cubic Ta4GeC3 (P-43m, no. 215), +1.5% uniaxial deformation along [001] by vdW-DF -> lowest Γ-point phonon frequency excluding acoustic modes (imaginary reported as negative) 93.88 cm⁻¹
hexagonal TaP (tantalum phosphide) (P-62m, no. 189) by PBE -> electronic density of states near the Fermi level (within about 0.2 eV) 0.354 states/eV per atom, shear modulus (VRH average) 55.95 GPa, E_Hill 150.3 GPa, C11 205.8 GPa, C12 139.7 GPa, C13 116.8 GPa
La2Sc2InGa2N7 (Imm2) by PBEsol -> heat of formation -0.84 eV/atom
NiGaZn2 (P4/mmm), +1.5% biaxial strain in the (001) plane by PET-OMAD-S (machine-learned potential) -> ΔE vs. the undeformed cell 2.209 meV/atom, average in-plane stress (tensile positive) 1.649 GPa
trigonal ordered In0.75Ga0.25Se0.75S0.25 (P3m1, no. 156), under biaxial strain of +1% in the (0001) plane by rVV10 -> ΔE vs. the undeformed cell 1.321 meV/atom, average in-plane stress (tensile positive) 0.724 GPa
orthorhombic Ti2CoNiSi2 (Amm2, no. 38), under biaxial strain of -1.5% in the (010) plane by MACE-MPA-0 (machine-learned potential) -> ΔE vs. the undeformed cell 5.212 meV/atom, average in-plane stress (tensile positive) -4.384 GPa
In3GaN4 (P3m1) by PBEsol -> energy difference ΔE with respect to the Pm phase 19.44 meV/atom
tetragonal PtZnSeTe (P4/mmm, no. 123), +2.4% uniaxial deformation along [110] by r2SCAN -> mean lateral strain ε_lat -0.478 %
rhombohedral Ba3ZnMnO6 (R-3c, no. 167) by PBE+U -> net magnetic moment μ 0.00 μB/atom
monoclinic ordered Hf0.8Ti0.2N (C2/m, no. 12) by PBEsol -> atomic volume 11.0 Å³ per atom
orthorhombic Li2Ni3C2 (Pbam, no. 55) by PBE -> heat of formation 0.18 eV/atom
Ga4Se3S (P3m1) by SevenNet-0+D3(BJ) (machine-learned potential) -> heat of formation -0.61 eV/atom